Simulation summary

LiGdCu2P2 (P-3m1, No. 164) by r²SCAN -> ⟨ε2^inter⟩ (800–2500 nm) 11
YSn (Pnma, No. 62) by r²SCAN -> ⟨ε2^inter⟩ (800–2500 nm) 20
La2PtAs (Cmcm) by r²SCAN+rVV10 -> ⟨ε2^inter⟩ (800–2500 nm) 7.8
Ti3Ir5 (Cmmm) by r²SCAN -> ⟨ε2^inter⟩ (800–2500 nm) 34
Rb2Au2Pb (C2/c, No. 15) by r²SCAN -> ⟨ε2^inter⟩ (800–2500 nm) 22
MgZr2Ir3 (P4/mmm) by r²SCAN -> ⟨ε2^inter⟩ (800–2500 nm) 31
Ba2Zn4GaSn3 (P-4m2, No. 115) by r²SCAN -> ⟨ε2^inter⟩ (800–2500 nm) 22
La2SbSe5 (Pbam, No. 55) by r²SCAN+rVV10 -> ⟨ε2^inter⟩ (800–2500 nm) 4.5
AgSb (C2/m, No. 12) by r²SCAN -> ⟨ε2^inter⟩ (800–2500 nm) 10
V12RuSi3 (Pmmm, No. 47) by r²SCAN -> ⟨ε2^inter⟩ (800–2500 nm) 68
ScSnTe3 (P2_1/m, No. 11) by r²SCAN+rVV10 -> ⟨ε2^inter⟩ (800–2500 nm) 11
LaPdP (I4_1md, No. 109) by r²SCAN -> ⟨ε2^inter⟩ (800–2500 nm) 14